Simulation summary

RPBE predicts that Si diffusion along the coincidence interface of Ir(111) with Ti-terminated TiN(111) (matched at 16:13 surface cells, rotated by 13.9°, TiN strained by 0.8% and 0.8%) (remark: the same calculation in r2SCAN missed its lab check; an idealized interface; metastable, as the host can rebuild around the defect) has an energy difference between the substitutional Si–vacancy pair on Ir sites and the most stable state of Si there of 0.96 eV.